Simulation summary

We ran r2SCAN+U on Ag2BiNi2V2O8(AsO4) (I41/acd) (temperature: 150) (remark: without scattering by spins) and found that its maximum directional κL at 150 K from the r2SCAN+U phonon Boltzmann transport equation is 1.35 W/(m·K), its κl,avg (150 K, isotopically pure, BTE, r²SCAN+U) is 1.30 W/(m·K), its lattice thermal conductivity along the a axis at 150 K from the Boltzmann transport equation with r2SCAN+U is 1.35 W/(m·K), its lattice contribution to the thermal conductivity along b at 150 K (Peierls–Boltzmann equation, r2SCAN with a Hubbard U correction) is 1.35 W/(m·K) and its κL along c at 150 K (r2SCAN+U, phonon BTE) is 1.20 W/(m·K).